Computed values

Q: What does r2SCAN give for the (01-12) surface of TaVC (P3m1)?
A: The E_surf is 2.92 J m⁻².